Computed values

rev-vdW-DF2 gives solid Mo2(iPr-amd)2(OAc)2 (molecular crystal, space group P-1, 1 formula unit per primitive cell) a density of 1.666 g/cm³.
transition-state theory on RPBE//r2SCAN+rVV10 predicts that the reaction H2(g) → H* + H* (dissociative adsorption) at the two atoms of one dimer (bare As and bare As) on clean GaAs(001)-(2×4)β2 (the dimer is a top one, 2.55 nm² cell) (remark: r2SCAN+rVV10 missed its lab check on barriers) has a log10 of the rate of crossing the barrier in s⁻¹ (from the gas at 1 Torr, per free site, 400 °C) of -14.0, a log10 of the rate of crossing the barrier in s⁻¹ (from the gas at 1 Torr, per free site, 550 °C) of -10.6 and a log10 of the rate of crossing the barrier in s⁻¹ (from the gas at 1 Torr, per free site, 700 °C) of -8.3.
harmonic transition-state theory on optB88-vdW//rev-vdW-DF2 predicts that the reaction Mo(CH3C(CH2)(CH3)N)((CH3)3CN)Cl2* → Mo((CH3)3CN)Cl2* + CH3C(CH2)(CH3)N* on Mo(110) (remark: the same calculation in rev-vdW-DF2 missed its lab check on barriers; the barrier may be far too high, as the path may not begin at the reactant's lowest pose; further bonds break past the saddle) has a log10 of the forward rate constant in s⁻¹ (200 °C) of 6.5, a log10 of the forward rate constant in s⁻¹ (300 °C) of 7.6 and a log10 of the forward rate constant in s⁻¹ (400 °C) of 8.4.
transition-state theory on CCSD(T)//PBE0-D3(BJ) predicts that the gas-phase reaction Si3H8 → Si(SiH3)2 + H2 (remark: not checked against measurements; the saddle lies below the separated products) has a log10 of the high-pressure rate constant in s⁻¹ (200 °C) of -9.1, a log10 of the high-pressure rate constant in s⁻¹ (300 °C) of -5.2 and a log10 of the high-pressure rate constant in s⁻¹ (400 °C) of -2.4.
r2SCAN with semicore states predicts that a Zn atom (bonded to 4 O at 1.91 to 2.19 Å) in In-Zn-O in the amorphous phase (In:Zn at. ratio 1:3) (defect-free, quenched sample 4) (remark: such values missed their lab check; a learned potential made the glass) has a quadrupole coupling C_Q of ⁶⁷Zn of -28.0 MHz.
r2SCAN+rVV10 predicts that the reaction Si-O + HBr → Si-Br + H-O of one molecule with one Si-O bond in low-k organosilicate glass (SiCOH) with a 2:3 CH3:Si ratio (Si₂₇C₁₈O₄₅H₅₄ supercell) (at one 1.64 Å bond picked for a low product, with the attacked Si bonded to 3 O and 1 C, and the leaving O to 2 Si at an angle of 134° to the bond, at the transition state) (remark: the glass is a bond-switching model) has a Bader charge of the attacked Si of 2.98 e, a Bader charge of the leaving O of -1.54 e, a Bader charge of the molecule's Br of -0.66 e and a Bader charge of the transferred H of 0.65 e.
RPBE on rescaled r2SCAN geometries predicts that F bound to the Ti vacancy in Ti₂N [P4₂/mnm, no. 136] (F next to 5 Ti and 2 N) (remark: not checked against measurements) has a binding energy of interstitial F to the vacancy (positive if they attract, without zero-point energy) of 1.33 eV and a binding energy of interstitial F to the vacancy (positive if they attract, with zero-point energy from r2SCAN) of 1.33 eV.
r²SCAN gives AlN, layered hexagonal structure, planar layers (constrained) (clamped to the wurtzite phase's (0001) plane at +1% biaxial strain) (remark: not checked against measurements) an energy relative to the wurtzite film of 363.1 meV per formula unit.
ωB97X-D3(BJ) gives the transition state of the gas-phase reaction NH3 + Si(CH3)(OSiH3)3 → CH4 + Si(NH2)(OSiH3)3 (singlet path; second reactant: a molecular model of a methyl; surface modeled: a low-k organosilicate) a magnitude of the imaginary frequency of 1310 cm-1, a H-Si distance (additional bond between the two reactants) of 1.98 Å, a H-Si Mayer bond order (additional bond between the two reactants) of 0.14 and a total Hirshfeld charge on the first reactant's atoms of 0.24 e.
PBEsol ΔSCF on r2SCAN+rVV10 geometries gives a C atom (bonded to 3 H and N; C-N 1.46 Å) of intact adsorbed Hf(NMe2)4 on bare monoclinic HfO2(-111) (coverage 0.76 per nm²) (remark: its lab check passed, but had no case like this) a core-level C 1s binding energy (from the vacuum level of the adsorbate-free surface, calibrated to one measured line) of 290.77 eV.
r2SCAN-D4//ωB97X-D3(BJ) predicts that the gas-phase ion-pair formation e⁻ + Mo(PMe3) → Mo⁻ + PMe3⁺ + e⁻ (remark: not checked against measurements; a ground state's spin is unsure) has a thermochemical threshold energy at 0 K of 7.64 eV.
RPBE-D3//r2SCAN+rVV10 gives NF₃ on the hydroxylated (001) facet of anatase-phase TiO₂ carrying 4.7 terminal OH groups per nm² (coverage 0.78 per nm², reacted: split into NO (with O from the surface, unbound) and 3 × F (on Ti), 3 F-N bonds opened) (remark: not checked against measurements; the real surface's reconstruction is left out; other products may be lower) a reactive adsorption energy from the gas (negative if exothermic) of -3.86 eV.
HSE06-D3(BJ)//r2SCAN+rVV10 with a CCSD(T) cluster correction gives the etch step (*C)3Si(OH) + HF(g) → (*C)3SiF + H2O(g) (HF replacing OH) on 4H-SiC(0001), with one OH on each top Si atom (0.98 nm² cell) (remark: not checked against measurements; on the hexagonally stacked one of this polytype's two terraces) an adsorption energy before reaction (negative if bound) of -0.41 eV, a reaction energy (from the separated reactants to the separated products) of -0.11 eV, a reaction energy (from the separated reactants to the adsorbed products, before desorption) of -0.55 eV and a desorption energy of the gaseous product of 0.44 eV.
HSE06 gives nitrogen substituting for oxygen in amorphous gallium zinc oxide with Ga:Zn = 1:1 (at an O site originally bonded to Ga at 1.88 Å, Ga at 1.88 Å, Ga at 1.97 Å) (remark: a learned potential made the glass; not checked against measurements, and a related check on crystals missed; one site in one model) a transition level above valence band (+1/-1) of 1.60 eV.
HSE06 predicts that V_O with 2 added F near the a-HfO₂/a-InGaZnO₄ interface (0.0 Å into the amorphous HfO2 from interface 1) (remark: one site in one model; a metastable level; includes a wider rearrangement of the stack; this method missed its lab check) has a transition level above valence band of amorphous InGaZnO4 (+2/+1) of 2.06 eV and a transition level above valence band of amorphous InGaZnO4 (+1/0) of 1.45 eV.
r2SCAN+rVV10 gives the Au adatom on free-standing monolayer GeS (puckered) (remark: not checked against measurements) a formation energy when neutral (from fcc Au) of 1.88 eV.